Computed values

At the r2SCAN-L level, BaN2 (C2/c) (lattice fixed to that of RaN2) shows a N(E) within ~0.2 eV of EF of 0.558 states/eV per atom.
At the r2SCAN+D3(BJ) level, Ti3S2Se4 (P3m1) (ε_biax = -1% in the (0001) plane) shows a N(E) within ~0.2 eV of EF of 0.218 states/eV per atom, a strain energy Es of 2.002 meV/atom and a mean in-plane stress σ∥ (positive = tensile) of -1.488 GPa.
At the DFT-HSE06 level, TaNb3B4 (Cm) shows a N(E) within ~0.2 eV of EF of 0.212 states/eV per atom, a Voigt–Reuss–Hill shear modulus of 223.5 GPa, a Hill-averaged Young's modulus of 533.8 GPa, a ν (Hill average) of 0.194, a polycrystalline longitudinal sound velocity of 7.964 km/s and a polycrystalline transverse sound velocity of 4.907 km/s.
At the HISS level, ZrPd3Si2 (P6/mmm) shows a N(E) within ~0.2 eV of EF of 0.729 states/eV per atom.
At the DFT-HSE06 level, Rh2AuAl (P4/mmm) shows a N(E) within ~0.2 eV of EF of 0.727 states/eV per atom, a mean Fermi velocity ⟨vF⟩ of 3.847 10⁵ m/s, a second-order elastic constant C11 of 337.4 GPa, a second-order elastic constant C12 of 104.2 GPa, a second-order elastic constant C13 of 196.1 GPa and a second-order elastic constant C33 of 250.6 GPa.
At the optPBE-vdW level, TaPdGeSi (Pmn21) shows a N(E) within ~0.2 eV of EF of 0.564 states/eV per atom.
According to AM05, Ti2Rh (I4/mmm) (ε_biax = -3.6% in the (001) plane) (remark: doubtful: the average over energy may be far from the value at the Fermi level itself, and can even change the other way) has a N(E) within ~0.2 eV of EF of 0.441 states/eV per atom.
According to MS-B86bl, Sc2C (Pnnm) has a N(E) within ~0.2 eV of EF of 0.813 states/eV per atom and an energy relative to the R-3m phase of 97.18 meV/atom.
At the AM05 level, GaAlNSb (P3m1) shows a N(E) within ~0.2 eV of EF of 0.287 states/eV per atom.
According to DFT-r2SCAN, LaPdGeP (P4/nmm) has a N(E) within ~0.2 eV of EF of 0.429 states/eV per atom.
According to DFT-HSE06, B27 TiSi (ε_biax = +0.5% in the (001) plane) has a N(E) within ~0.2 eV of EF of 0.180 states/eV per atom.
According to DFT-r2SCAN, ScHfZnSn (P4mm) has a N(E) within ~0.2 eV of EF of 0.933 states/eV per atom, a mean Fermi velocity ⟨vF⟩ of 2.713 10⁵ m/s, a direction-averaged ωp of 4.018 eV, an ab-plane unscreened plasma frequency of 4.357 eV, an unscreened plasma frequency along c of 3.234 eV and a ρ × λ (directional average) of 12.92 10⁻¹⁶ Ω m².
At the OFR2 level, PdNi2Al3 (P4/mmm) shows a N(E) within ~0.2 eV of EF of 0.390 states/eV per atom.
According to optPBE-vdW, Ti2CuGe (P4/mmm) (ε_biax = +1% in the (001) plane) has a N(E) within ~0.2 eV of EF of 1.019 states/eV per atom, a mean Fermi velocity ⟨vF⟩ of 2.376 10⁵ m/s, a strain energy Es of 1.020 meV/atom and a mean in-plane stress σ∥ (positive = tensile) of 1.037 GPa.
At the rVV10+SOC level, Ca2GaAl (R3m) shows a N(E) within ~0.2 eV of EF of 0.635 states/eV per atom.
At the DFT-PBEsol level, BaCu4As2 (Cmmm) (at 10 GPa) shows a N(E) within ~0.2 eV of EF of 0.348 states/eV per atom.
At the DFT-HSE06 level, LaZn3Si (P4mm) shows a N(E) within ~0.2 eV of EF of 0.245 states/eV per atom.
According to DFT-PBEsol, Pt3Sb (P63/mmc) has a N(E) within ~0.2 eV of EF of 0.723 states/eV per atom.
According to DFT-r2SCAN, Mg2Pd3Sn (P-3m1) has a N(E) within ~0.2 eV of EF of 0.330 states/eV per atom, a direction-averaged ωp of 6.978 eV, an ab-plane unscreened plasma frequency of 6.992 eV, an unscreened plasma frequency along c of 6.949 eV, a ρ × λ (directional average) of 9.913 10⁻¹⁶ Ω m² and a ρ0λ within the basal plane of 9.664 10⁻¹⁶ Ω m².
At the DFT (LDA) level, LiAu2ZnAl (P3m1) (lattice fixed to that of MgAu2ZnAl) shows a N(E) within ~0.2 eV of EF of 0.341 states/eV per atom.
At the optB88-vdW level, LuZr3In2 (P-3m1) shows a N(E) within ~0.2 eV of EF of 1.024 states/eV per atom.
At the DFT-r2SCAN level, BaAl2H2 (P-3m1) shows a N(E) within ~0.2 eV of EF of 0.055 states/eV per atom.
At the LDA (VWN) level, LuAg2 (I4/mmm) shows a N(E) within ~0.2 eV of EF of 0.354 states/eV per atom and a mean Fermi velocity ⟨vF⟩ of 6.589 10⁵ m/s.
According to DFT-r2SCAN, zinc-blende CoN (-4.5% [110] uniaxial strain, lateral dimensions fixed) has a N(E) within ~0.2 eV of EF of 0.674 states/eV per atom, a mean Fermi velocity ⟨vF⟩ of 5.110 10⁵ m/s, a strain energy Es of 22.16 meV/atom and a longitudinal stress in uniaxial tension (+) or compression (−) of -17.56 GPa.
At the DFT-HSE06 level, ZrTi3C4 (Pmmm) shows a N(E) within ~0.2 eV of EF of 0.086 states/eV per atom.
At the DFT-HSE06 level, Cr3Bi2 (R-3m) shows a N(E) within ~0.2 eV of EF of 0.535 states/eV per atom.
According to DFT-PBEsol, Hf2AlC MAX phase (P63/mmc) (lattice fixed to that of Hf2GaC) has a N(E) within ~0.2 eV of EF of 0.294 states/eV per atom.
According to r2SCAN+D3(BJ), Sr2NbO4 (I4/mmm) (external pressure of 20 GPa) has a N(E) within ~0.2 eV of EF of 0.344 states/eV per atom.
At the DFT-PBEsol level, TiCu2Al (Fm-3m) shows a N(E) within ~0.2 eV of EF of 0.422 states/eV per atom and a mean Fermi velocity ⟨vF⟩ of 4.985 10⁵ m/s.
At the HISS level, ScPdAg (I4mm) (on the lattice of ScAuAg) shows a N(E) within ~0.2 eV of EF of 0.486 states/eV per atom and a mean Fermi velocity ⟨vF⟩ of 5.482 10⁵ m/s.
According to DFT-r2SCAN, ZrAg5Sb (P4/mmm) has a N(E) within ~0.2 eV of EF of 0.654 states/eV per atom.
At the optB88-vdW level, Cd2ZnSeTe2 (C222) shows a N(E) within ~0.2 eV of EF of 0.030 states/eV per atom.